Simulation summary

When LiAgCu4Ga2S8 in No. 38 is calculated with optPBE-vdW (remark: doubtful: it includes the strain energy of another functional's geometry), the energy of mixing from AgCu2GaS4 and LiCu2GaS4 in the I-42m structure is -3.484 meV/atom.